When BaSr2InO (P4/mmm) is calculated with PBEsol, the lowest ω_opt(Γ) (< 0 if imaginary) is 64.88 1/cm.